With DFT (PBE), we obtain for CuCo₃ (#166) a D_calc of 8.957 g cm⁻³, a mean nearest-neighbour (NN) spacing of 2.473 Å, a unit-cell edge length a of 2.496 Å, a cell length c of 24.78 Å and a mean Co-site bond distance (CN = 12) of 2.498 Å.

With HSE06@PBE, we obtain for ZrSe₂ (#137) a computed VBM–CBM gap of 1.3 eV. Measurements on ZrSe2 (1T, P-3m1) find a band gap of 1.1 eV.